{"formula": "parallel bilayer of PtSe2 in AbC CaB stacking", "case": "sites lettered from the bottom, anions in capitals", "xc": "HSE06-D3(BJ) on r2SCAN+rVV10 geometries", "remark": "not checked against measurements; sensitive to the layer spacing, which this method didn't relax", "bilayer energy minus that of the AbC AbC stacking sequence [meV per unit cell]": 221.87}
{"formula": "parallel heterobilayer of PtSe2 on HfS2 with AbC BcA stacking", "case": "sites lettered from the bottom, anions in capitals, strained to a common lattice", "xc": "rev-vdW-DF2", "remark": "not checked against measurements; sensitive to the choice of valence shells", "bilayer energy minus that of the AbC AbC stacking sequence [meV per unit cell]": 17.69, "interlayer distance between facing atomic planes [Å]": 3.081}
{"formula": "a parallel bilayer of PtSe2 on ZrS2 midway between AbC AbC and AbC BcA stacking", "case": "sites lettered from the bottom, anions in capitals, strained to a common lattice", "xc": "DFT (LDA)", "remark": "not checked against measurements", "bilayer energy minus that of the AbC AbC stacking sequence [meV per unit cell]": 38.62, "interlayer distance between facing atomic planes [Å]": 2.929, "dipole potential step (upper vacuum relative to lower vacuum) [mV]": 129.6}
{"formula": "parallel bilayer of ZrSe2 with its upper layer shifted 7/12 of the cell's long diagonal from AbC CaB stacking", "case": "sites lettered from the bottom, anions in capitals, AbC AbC is at 1/3", "xc": "r2SCAN+rVV10", "remark": "not checked against measurements", "bilayer energy minus that of the AbC AbC stacking sequence [meV per unit cell]": 31.29, "interlayer distance between facing atomic planes [Å]": 3.267}